Calculated properties

C [R3̄m] (initial space group R3̄m, form 2) was studied in optB88-vdW, where its energy relative to the P63/mmc structure equals 8.28 meV/atom.